Calculated properties

α-OSn by r2SCAN+rVV10 => formation energy from the elements -1.4 eV atom⁻¹; vs observed: formation enthalpy -68.4 kcal/mol (single crystal, 298 K)
Cs2MnF5 (P4/mmm) by r2SCAN+U => formation energy from the elements -3.0 eV atom⁻¹
Ga₂PbTe (I4̄2d, no. 122) by r2SCAN+rVV10 => formation energy from the elements -0.1 eV atom⁻¹
Mn2V3O8 (C2/m) by r2SCAN+U+rVV10 => formation energy from the elements -2.3 eV atom⁻¹
Al₃Mn₄Ti₂ (P3̄m1, no. 164), no spin by r²SCAN => formation energy from the elements -0.1 eV atom⁻¹
V7W2Mo2 (C2/m) by r²SCAN => formation energy from the elements -0.1 eV atom⁻¹
CdGeLi₂O₄ (Pmn2₁, no. 31) by r²SCAN => formation energy from the elements -1.9 eV atom⁻¹
CaVO2 (R-3m) by r2SCAN+U => formation energy from the elements -2.7 eV atom⁻¹
LaRuSi2 (Cmcm), no spin by r²SCAN => formation energy from the elements -0.8 eV atom⁻¹
WC-type CCr by r²SCAN => formation energy from the elements 0.1 eV atom⁻¹
Fe₁₇Th₂ (R3̄m, no. 166) by r²SCAN => formation energy from the elements 0.0 eV atom⁻¹
AlBiMg₁₄ (P6̄m2, no. 187) by DFT-LDA => formation energy from the elements 0.0 eV atom⁻¹
InTe₂Y (R3̄m, no. 166) by r2SCAN+rVV10 => formation energy from the elements -1.1 eV atom⁻¹
BiCuOSe (P4/nmm, no. 129) by r²SCAN => formation energy from the elements -0.7 eV atom⁻¹
Cd₂STe (P4̄m2, no. 115) by HSE06+D3 => formation energy from the elements -0.6 eV atom⁻¹
BaO₉Si₄ (P6̄c2, no. 188) by r2SCAN+rVV10 => formation energy from the elements -3.2 eV atom⁻¹
OZn₂Zr₄ (C2/m, no. 12) by r²SCAN => formation energy from the elements -1.0 eV atom⁻¹
InNSr₂ (Cmcm, no. 63) by r²SCAN => formation energy from the elements -0.7 eV atom⁻¹
Al₇N₈Y (Cm, no. 8) by r²SCAN => formation energy from the elements -1.5 eV atom⁻¹
AsP₃Si₂Zn₂ (C2, no. 5) by r2SCAN+rVV10 => formation energy from the elements -0.4 eV atom⁻¹
Dy₃Ge₃Ni₂ (Cmcm, no. 63) by r²SCAN => formation energy from the elements -0.9 eV atom⁻¹
PS₂Th₃ (Immm, no. 71) by r²SCAN => formation energy from the elements -2.0 eV atom⁻¹
CaNi₅ (P6/mmm, no. 191) by r²SCAN => formation energy from the elements -0.1 eV atom⁻¹
Ba₃Bi₂N₂Sr₃ (P6₃/mmc, no. 194) by HSE => formation energy from the elements -0.9 eV atom⁻¹